DFT (r2SCAN) run on ScFe3Si2 (P6/mmm) finished: reflectance (450 nm) = 51 %, reflectance (550 nm) = 51 %, reflectance (633 nm) = 57 %, reflectance (650 nm) = 58 %